Crystal; Symmetry; Theory; Maximum polar LO phonon wavenumber [1/cm]
YPS4; #2; r²SCAN and r²SCAN+rVV10; 633
Bi2O2(SO4); #15; r²SCAN; 1178
Ba2Nb2O7; #12; r²SCAN; 904
Sr4SbAsO; #107; r²SCAN and r²SCAN+rVV10; 369
Sc4C3; #220; r²SCAN; 660
Cr2UO6; #162; r²SCAN+U and HSE06; 758
BiSe2; #12; r²SCAN and r²SCAN+rVV10; 165
Rb6Te2O9; #15; r²SCAN; 810
Sr3GeSe4; #25; r²SCAN and r²SCAN+rVV10; 209
CsNdHgSe3; Cmcm; r²SCAN and r²SCAN+rVV10; 196
AgBi(SeO4)2; #82; r²SCAN; 880
BaSrNF; #160; r²SCAN; 481
Se2S; P1; r²SCAN and r²SCAN+rVV10; 377
alpha-ZnCl2; -; r²SCAN and r²SCAN+rVV10; 327
Ca3SnF2; #63; r²SCAN; 407
CaLaFeWO6; P1; r²SCAN+U and HSE06; 765
Ag2ScInS4; I-4; r²SCAN; 392
Y3O4Br; #63; r²SCAN; 628
Cu2MgSiSe2S2; #42; r²SCAN; 494
Ba2BiIrO6; #2; PBEsol+U; 587
Sr3Ca3As4P2; P-62m; r²SCAN and r²SCAN+rVV10; 266
K3(SeO4)F; #140; r²SCAN; 918
CuGaI4; #82; r²SCAN and r²SCAN+rVV10; 226
Cd4ZnO5; #79; r²SCAN; 493